- dissociation of adsorbed CH3CH(CH3)OH into adsorbed CH3CH(CH2)OH and H on F-precovered Ru(0001) (11.8 F atoms per nm²), surface cell area 1.02 nm²: rev-vdW-DF2 (remark: the barrier may be too high, as the path starts above the reactants' lowest state) C–H distance in the transition state, breaking bond 1.87 Å, imaginary frequency of the transition state (magnitude, rigid slab) 363 cm-1, q_ads(TS), net Bader charge 0.18 e, zero-point energy correction to the forward activation energy -0.16 eV
- the reaction cyclo[CCCH2CH2CCCH2CH2]* → cyclo[CCCH2CH2CCCH2CH]* + H* on Ir(100): rev-vdW-DF2 C–H distance in the transition state, breaking bond 1.55 Å, imaginary frequency of the transition state (magnitude, rigid slab) 836 cm-1, q_ads(TS), net Bader charge -0.61 e, zero-point energy correction to the forward activation energy -0.18 eV
- reaction of adsorbed cyclo[CCHCH(O)CHCH] with adsorbed O to adsorbed cyclo[CCCHCH(O)CH] and OH on Rh(100): rev-vdW-DF2 C–H distance in the transition state, breaking bond 1.38 Å, H-O bond length in the transition state (forming bond) 1.38 Å, imaginary frequency of the transition state (magnitude, rigid slab) 1579 cm-1, q_ads(TS), net Bader charge -1.44 e, zero-point energy correction to the forward activation energy -0.11 eV